DFT results

Q: What does r2SCAN give for a substitutional Mg impurity at the Al site (Mg_Al) in CsCl-type NiAl (remark: not checked against measurements)?
A: The isotropic principal value of the elastic dipole (positive if it expands the crystal) is 3.5 eV.

Task: estimate the RPBE result for substitutional Zn (Zn_Pt) in Pt (remark: the same calculation in PBEsol missed its lab check).
Answer: isotropic principal value of the elastic dipole (positive if it expands the crystal) -2.4 eV